Calculated properties

DFT (PBEsol) run on TiNbZn4 in F-43m, neutral Nb vacancy, 24-atom cell finished: electronic DOS in a window of about ±0.4 eV centered on the Fermi energy = 0.819 states/eV per atom
r2SCAN+rVV10 run on AlB4Cr2V in Pmmm, #47, neutral interstitial O (O_{i}), 32-atom simulation cell finished: electronic DOS in a window of about ±0.4 eV centered on the Fermi energy = 0.332 states/eV per atom
HSE12 run on Al2NiRu2 in I4mm, #107, (110) face, 8.3 Å thick layer finished: calculated band gap Eg = 0.0 eV
HSE06 hybrid DFT run on F2O3Sr4 in C2/m, #12, (010) face, 3.6 Å thick layer finished: calculated band gap Eg = 3.1 eV
WC run on Ba3O9PbTi2 in Amm2, #38, neutral Ba-site vacancy (VBa) (site 2 of 2), 30-site supercell, all Δμ = 0 relative to the elemental phases (remark: doubtful: it includes the strain energy of another functional's geometry) finished: ΔEf = 9.8 eV
MEAM (force field) run on CuZr8 in I4/mmm, #139, (001) face, 8.4 Å thick layer finished: specific surface energy = 2.4 J/m2
r2SCAN meta-GGA run on NSnY2 in R-3m, #166, (11-20) face, 7.0 Å thick layer finished: electronic DOS in a window of about ±0.2 eV centered on the Fermi energy = 0.479 states/eV per atom
r2SCAN meta-GGA run on AgCo2Ir in R-3m, #166, Co-site Ni (NiCo) (next to 9 Co and 3 Ir), dopant: Ni, 25% finished: electronic DOS in a window of about ±0.4 eV centered on the Fermi energy = 0.916 states/eV per atom, spin polarization P close to the Fermi level = -44.07 %, net μ_spin per cell = 6.468 μB, largest atomic spin magnetic moment = 2.073 μB
AM05 run on ordered Cd0.5Hg0.5S in Pmc21, #26, S-site As (AsS) (site 2 of 2), 1-in-16 replacement (remark: doubtful: it includes the strain energy of another functional's geometry) finished: substitution energy E_sub = 2.0 eV
mBJ run on Ge3HfN8Si2 in C2/m, #12, N-site C (CN) (next to 1 Ge, 1 Hf and 2 Si), 1-in-16 replacement finished: net μ_spin per cell = 1 μB, largest atomic spin magnetic moment = 0.419 μB
rev-vdW-DF2 run on Ni10PbSiAs2 in I4/mmm (remark: doubtful: it includes the strain energy of another functional's geometry) finished: ΔH_mix relative to Ni5PbAs (P4/mmm) and Ni5SiAs (P4/mmm) = 20.77 meV atom⁻¹
r2SCAN+D3(BJ) run on S5Se3TaW3 in Cm, #8, neutral S on the Se site (SSe) (site 1 of 3), 24-site supercell, all Δμ = 0 relative to the elemental phases finished: ΔEf = -0.5 eV